First-principles data

Task: estimate the PBE+D3(BJ) result for Mo1 Re1 S4 in Cm (-2.4% strain applied along the [010] axis).
Answer: distance from S to its farthest first-shell neighbor 2.453 Å and average strain perpendicular to the loading direction 0.656 %

Task: estimate the PBE+D3(BJ) result for ordered Sn0.5Ge0.5STe in Pm (external pressure of 4.5 GPa).
Answer: distance from S to its farthest first-shell neighbor 2.571 Å and volume change -11.38 %

Task: estimate the DFT-PBE result for dwornikite (H2NiSO5) (-1% strain applied along the [001] axis).
Answer: distance from S to its farthest first-shell neighbor 1.507 Å and average strain perpendicular to the loading direction 0.273 %

Q: What does PBE+D3(BJ) give for Pt1 S4 Zr1 in P2/m (+1.2% strain applied along the [010] axis)?
A: The distance from S to its farthest first-shell neighbor is 2.561 Å and the average strain perpendicular to the loading direction is -0.377 %.

Task: estimate the DFT-r2SCAN result for Pb2SO5 in C2/m (-1% biaxial strain in the (001) plane).
Answer: distance from S to its farthest first-shell neighbor 1.483 Å and lattice strain perpendicular to the (001) planes 0.876 %

Q: What does PBE+D3(BJ) give for antimony sulfide (Sb2S3) in C2/m (-4.5% strain applied along the [100] axis)?
A: The distance from S to its farthest first-shell neighbor is 2.654 Å and the average strain perpendicular to the loading direction is 2.157 %.

Q: What does PBE+D3(BJ) give for Hf1 S1 Se1 in P2/m (+0.5% strain applied along the [001] axis)?
A: The distance from S to its farthest first-shell neighbor is 2.544 Å and the average strain perpendicular to the loading direction is -0.084 %.

Task: estimate the rev-vdW-DF2 result for Sn4S2SeTe in Pm (-0.5% biaxial strain in the (100) plane).
Answer: distance from S to its farthest first-shell neighbor 2.705 Å and lattice strain perpendicular to the (100) planes 0.621 %

Q: What does DFT-r2SCAN give for Li5PS4Cl2 in Amm2 (+1% biaxial strain in the (001) plane)?
A: The distance from S to its farthest first-shell neighbor is 2.053 Å and the lattice strain perpendicular to the (001) planes is -0.712 %.

Task: estimate the DFT-r2SCAN result for orthorhombic silver sulphate.
Answer: distance from S to its farthest first-shell neighbor 1.484 Å

Task: estimate the PBE+D3(BJ) result for ordered SnS1.25Te0.75 in Cm (+3% equibiaxial strain in (100)).
Answer: distance from S to its farthest first-shell neighbor 2.725 Å and lattice strain perpendicular to the (100) planes -3.225 %

Q: What does PBE+D3(BJ) give for S8 Sn3 V1 in P2/m (-0.75% strain applied along the [100] axis)?
A: The distance from S to its farthest first-shell neighbor is 2.587 Å and the average strain perpendicular to the loading direction is 0.263 %.